Calculated properties

sodium tetrahydroborate in P42/nmc, tetragonal / PET-MAD corrected by r2SCAN, by classical dynamics (remark: an upper limit) / log10 Na self-diffusivity (or upper limit) in MD simulations with a DFT-corrected force field at T = 600 K and 2% Na-site vacancy concentration -6.32 cm²/s / base-10 logarithm of the partial ionic conductivity of sodium at 600 K with 2% of Na sites unoccupied (value or upper bound) -1.64 log₁₀ of S/cm